crystal	symmetry	system	theory	remark	energy relative to the P-6m2 ordering with 33% unlike pairs [meV per atom]
ordered AlSe0.5S0.5	P3m1	P3m1 order with 33% unlike pairs	r2SCAN+D4	doubtful: it includes the strain energy of another functional's geometry	-0.002
ordered GaSe0.5S0.5	P3m1	P3m1 order with 0% unlike pairs	PET-OMAD-S+D3(BJ) (machine-learned potential)	-	0.778
In2SeS	P3m1	P3m1 order with 17% unlike pairs	PBE+D3(BJ)	-	-0.401